First-principles data

According to LAK on r²SCAN geometries, an O atom (bonded to 2 In and 1 Ga; 2.82 Å from the defect) at an O vacancy holding one H (charge +1; as H on metal; the missing O was bonded to 2 In, 1 Ga and 1 Zn; nearest metals Ga at 1.7 Å, In at 2.4 Å, Zn at 2.6 Å, In at 2.8 Å and Zn at 3.2 Å) in a-InGaZnO4 (remark: such values missed their lab check; a learned potential made the glass) has an electric quadrupole coupling constant C_Q of the O-17 nucleus of 5.49 MHz.